Computed values

Si(111), with one H on each top Si atom, band of the Hf-N stretch of N bonded to two C and Hf (mixed with the rock of CH3 bonded to C; skeletal bend at N bonded to two C and Hf; 2 modes per cell) at the reacting site after the step Si-H* + Hf(NEtMe)4 → Si-Hf(NEtMe)3* + HNEtMe, 1.2 nm² cell; DFT (PBEsol) (remark: not checked against measurements; the product may have lower forms); infrared intensity (per cell, field normal to the surface) 0.0 km/mol
amorphous SiO2 with 4.1 OH per nm², band of the symmetric Si-O stretch of OH bonded to Si (mixed with the Si-O stretch of OH bonded to Si; motion of the slab's own bonds; one mode per cell), 1.5 nm² cell; DFT (PBEsol) (remark: not checked against measurements; one small patch, and a learned potential made the glass); infrared intensity (per cell, field normal to the surface) 12 km/mol